{"formula": "Al2MgO4 spinel", "sg": "Fd-3m, cubic", "case": "Sn substituting for Al (Sn_Al)", "xc": "DD-RSH-CAM", "remark": "this method missed its lab check", "max. stable charge state q [e]": 1, "lowest thermodynamically stable charge state [e]": -3}
{"formula": "monolayer α-In2Se3-type Ga2S2Se whose planes run S, Ga, Se, Ga, S from the bottom", "case": "in a form with both metals fourfold, on the polar form's lattice", "xc": "r2SCAN meta-GGA", "remark": "not checked against measurements", "ΔE relative to the polar phase [meV per 5-atom cell]": 54.78}
{"formula": "quartz (O2Si)", "sg": "P3221, trigonal", "case": "S substituting for O next to an interstitial Na atom (S_O–Na_i), charge 0, spin 1/2, about C1 symmetry, nucleus: Si with 3 O at 1.69 to 1.73 Å and 1 S at 2.24 Å, with the most spin", "xc": "r²SCAN on HSE06 geometries", "Voronoi spin population of the atom [electrons]": 0.602}
{"formula": "CH3CH2I* → C2H5* + I* on Rh(111) with 2.5 nm⁻² of preadsorbed N,N'-dimethylacetamidinate", "case": "1.57 nm² cell, Me-amd: N,N'-dimethylacetamidinate", "xc": "harmonic transition-state theory on rev-vdW-DF2", "remark": "this method missed its lab check on clean surfaces' barriers; any barrier to entering the layer is left out", "log10 of the reactive sticking probability at 300 °C, assuming no blocking by the layer": 0.0}
{"formula": "formation of RuO2(GeH3O)(OH) from RuO4 and GeH4 via gas-phase addition", "xc": "CCSD(T)//ωB97X-D3(BJ)", "remark": "not checked against measurements", "ΔH of reaction at 298 K [kJ mol⁻¹]": -222.6}
{"formula": "amorphous In-Ga-Zn oxide (In:Ga:Zn = 2:1:1)", "case": "O atom (bonded to 2 In and 1 Ga; 2.55 Å from the defect) at an O vacancy with one H 2.1 Å away (charge -1; as H on metal; the missing O was bonded to 2 In and 1 Ga; the metals nearest to the vacant site are Ga at 1.5 Å, In at 1.7 Å, In at 2.3 Å, Ga at 3.8 Å and In at 3.9 Å)", "xc": "HSE06 on r²SCAN geometries", "remark": "such values missed their lab check; a learned potential made the glass; metals trap two of the electrons, and in HSE06 such forms are almost never as stable as charge +1", "¹⁷O quadrupolar coupling constant C_Q [MHz]": 5.95}
{"formula": "one F atom replacing one O atom in amorphous Ga-Zn oxide (Ga:Zn atomic ratio 1:5)", "case": "O site with d(O–Ga) = 1.82 Å and d(O–Zn) = 1.94, 2.07, 2.11 Å in the defect-free cell", "xc": "DD-PBE0", "remark": "a learned potential made the glass; not checked against measurements; one site in one model", "Fermi level, counted upwards from the conduction band minimum, at which the ion takes two electrons and parts into a neutral O vacancy and a distant ion (charge +1) [eV]": -0.11}
{"formula": "a-InGaZnO (In:Ga:Zn = 3:2:1)", "case": "O atom (bonded to 2 In and 1 Ga at 1.89 to 2.15 Å), melt-quench model no. 8, without defects", "xc": "LAK on r²SCAN geometries", "remark": "such values missed their lab check; a learned potential made the glass", "¹⁷O quadrupolar coupling constant C_Q [MHz]": 4.06}
{"formula": "Nb(CH3)* → Nb* + CH3* step on a NbSi2(10-12) surface terminated by Si and precovered with 9.8 Si atoms per nm²", "case": "supercell area of 1.53 nm²", "xc": "harmonic transition-state theory on RPBE//rev-vdW-DF2", "remark": "the surface itself rearranges", "log10 k_fwd (s⁻¹) at 200 °C": 4.7, "log10 k_fwd (s⁻¹) at 300 °C": 5.9, "log10 k_fwd (s⁻¹) at 400 °C": 6.7, "log10 of the backward rate constant in site⁻¹ s⁻¹ at 300 °C and unit coverages": 1.6}
{"formula": "amorphous Ga-Zn-O with Ga:Zn = 5:1", "case": "O atom (bonded to 2 Ga and 1 Zn; 3.10 Å from the defect) at interstitial H (charge -1; as H on metal; nearest metals Ga at 1.6 Å, Zn at 2.2 Å, Zn at 2.8 Å, Ga at 2.9 Å and Ga at 3.0 Å)", "xc": "HSE06 on r²SCAN geometries", "remark": "such values missed their lab check; a learned potential made the glass; usually not the lowest form at this charge", "¹⁷O quadrupolar coupling constant C_Q [MHz]": 6.01}
{"formula": "aqueous cleavage of the Ge-Ge bond of GeH3-GeH3 (a cluster model of germanium) by F⁻ with NH4⁺", "case": "reactants plus 3 explicit H2O, preformed etchant complex conc. 1 M, direct non-adduct route", "xc": "ωB97M-V/SMD//B3LYP-D4", "remark": "this method missed its lab check; no saddle was found, so a constrained structure stands in for it", "free energy of TS1 (forming Ge-F, breaking Ge-Ge) relative to isolated reactants at 25 °C [kJ mol⁻¹]": 136.8, "free energy of the second transition state (formation of the Ge–O bond) relative to the isolated reactants at 25 °C [kJ mol⁻¹]": 135.9}
{"formula": "fluorinated monoclinic HfO2(-111), with 18.3 F per nm²", "case": "recoil ejection of O from the surface, kick 50° from the outward normal at a random open azimuth to the O atom, which has 3 O-Hf bonds to the surface and lies 1.84 Å below the highest atom, 1.31 nm² cell at 0 K", "xc": "r²SCAN molecular dynamics", "remark": "not checked against measurements", "outward kinetic energy of escaped oxygen (estimated, 14.48 eV recoil) [eV]": 0.82, "outward kinetic energy of escaped oxygen (estimated, 15.02 eV recoil) [eV]": 1.34, "outward kinetic energy of escaped oxygen (estimated, 17.07 eV recoil) [eV]": 3.06, "outward kinetic energy of escaped oxygen (estimated, 22.03 eV recoil) [eV]": 6.49}
{"formula": "polar Pca2₁ phase of ZrO2 with 12.5 cat.% Ce", "case": "(111)-oriented film at +2% epitaxial strain, biaxial, one Zr28Ce4O64 special quasirandom structure, uniform switching through the Pbcm phase, oxygen ions passing through the cation planes", "xc": "DFT (PBEsol)", "remark": "the same calculation in r2SCAN+rVV10 missed its lab check; real films switch at far lower fields", "Ec,int from the path's maximum slope, forward direction [MV/cm]": 14.1, "intrinsic coercive field from max. dE/dP along the path, backward switching [MV/cm]": 14.2}
{"formula": "interstitial Y in amorphous Zr2Al2O7", "case": "q = +3, average of the lowest-energy sites of the cells", "xc": "r2SCAN meta-GGA", "remark": "this method missed its lab check; a learned potential made the glass", "minimum interatomic distance to Y [Å]": 2.17}
{"formula": "SiHCl3* → SiCl3* + H* on I-precovered, Si-terminated TaSi2(10-12) (6.5 I/nm²)", "case": "supercell area of 1.53 nm²", "xc": "optB88-vdW//rev-vdW-DF2", "remark": "the same calculation in rev-vdW-DF2 missed its lab check on clean surfaces' barriers; the barrier may be too high, as the path starts above the reactants' lowest state; the surface itself rearranges; the layer rearranges into a higher form than its reference, and a lower one may exist; the search may have missed a lower arrangement of the layer", "ETS relative to the gas-phase reactant [eV]": 2.69}
{"formula": "wurtzite OZn", "sg": "P63mc, hexagonal", "case": "Ag substituting for Zn next to Si substituting for Zn (Ag_Zn–Si_Zn), charge +2, spin 1/2, about C1 symmetry, nucleus: O with 3 Zn at 1.95 to 1.98 Å and 1 Ag at 2.06 Å, 2.06 Å from the atom with the most spin", "xc": "HSE06 hybrid DFT", "principal component of A(¹⁷O) with the smallest absolute value [MHz]": 4.53, "¹⁷O principal hyperfine coupling constant (middle by magnitude) [MHz]": 4.75, "¹⁷O principal hyperfine coupling constant (largest in magnitude) [MHz]": -72.6, "core spin-polarisation contribution to A_iso(¹⁷O) [MHz]": 22.0}
{"formula": "zinc-blende SiGe", "sg": "F-43m", "case": "B on Si's site next to a vacancy of Si, an ordered alloy, net spin 0 μB at charge +1 and 1 μB at charge 0", "xc": "r2SCAN meta-GGA", "remark": "the same atoms are lower as another defect; one charge would lose its carrier to a band; such energies were too low in their lab check", "vertical transition energy for radiative electron capture, initial charge state +1 [eV]": 0.74}
{"formula": "CSi", "sg": "P63mc, hexagonal", "case": "Li_i at the Si-terminated core of the 30° Shockley partial of a basal-plane dislocation, 4H polytype, Burgers vector 1/3⟨1-100⟩, line along ⟨11-20⟩, glide plane (0001), core structure: glide set, with its core atoms paired along the line, one defect per 12.3 Å of line", "xc": "HSE06 on r²SCAN geometries", "remark": "the same calculation in r2SCAN missed its lab check in Si", "defect–dislocation interaction energy at defect charge q = +1, with attraction counted as positive [eV]": 0.84}
{"formula": "gaseous MnCl(CO)4", "case": "name: tetracarbonylchloromanganese", "xc": "binary-encounter-Bethe (BEB) theory on G0W0 levels//ωB97X-D3(BJ)", "remark": "not checked against measurements", "maximum total electron-impact ionization cross section [Å²]": 18.8, "electron impact energy at maximum σ_ion [eV]": 92}
{"formula": "gas-phase dissociative electron attachment e⁻ + BMe2(OPh) → BMe(OPh)⁻ + CH3", "xc": "ωB97M-V//ωB97X-D3(BJ)", "remark": "not checked against measurements", "thermochemical reaction threshold ΔE(0 K) [eV]": 4.05}
{"formula": "reaction RuCp2* → Ru(Cp)* + (Cp)* on Ru(10-15) precovered with 1.8 (Cp) per nm²", "case": "supercell area of 1.69 nm²", "xc": "harmonic transition-state theory on optB88-vdW//rev-vdW-DF2", "remark": "the same calculation in rev-vdW-DF2 missed its lab check on clean surfaces' barriers; an adsorbate's ring lies on the surface, and has nearly left its metal; may be too fast, as any rise to the separated fragments isn't counted", "log10 k_fwd (s⁻¹) at 200 °C": 11.8, "log10 k_fwd (s⁻¹) at 300 °C": 12.0, "log10 k_fwd (s⁻¹) at 400 °C": 12.3}
{"formula": "the aqueous cleavage of the Ge-O bond of Ge(GeH3)(OH)2-OGeH3 (a cluster model of germanium's native oxide) by F⁻", "case": "3 further explicit waters, etchant at 1 mol/L, associative path", "xc": "ωB97M-V/SMD//B3LYP-D4", "remark": "this method missed its lab check; the change with temperature is unreliable", "overall free-energy barrier ΔG‡ (80 °C, largest climb from the reactants or any earlier minimum) [kJ mol⁻¹]": 89.9, "per-bond log10 TST rate (rate in s⁻¹) for 1 M etchant at T = 80 °C": -0.4}
{"formula": "Pt(111) (clean surface)", "case": "ordered monolayer of the alkyne C20H38 (R-C≡CH → RCC* + ½ H2, R = octadecyl), coverage 3.75 molecules nm⁻², 1 per surface cell", "xc": "optB88-vdW on rev-vdW-DF2 geometries", "remark": "not checked against measurements; noisy by about 0.05 eV", "Φ_bare [eV]": 6.00}
{"formula": "Si(100)(2×1) with 0.5 ML OH and 0.5 ML H paired on each dimer, with OH confined to one side of the row", "case": "surface O atom (bonded to H and Si, and to Sn of the adsorbate; donating an H bond to O; level with the adsorbate-free surface's top heavy atom) beside intact adsorbed SnCl4, adsorbate coverage of 0.85 per nm²", "xc": "r²SCAN ΔSCF on r²SCAN+rVV10 geometries", "remark": "its lab check passed, but had no case like this; the surface is metastable, as it has a lower form; at best metastable, as a reacted form is lower", "EB(O 1s) (adsorbate-free surface E_vac = 0, calibrated to one experimental line) [eV]": 537.21}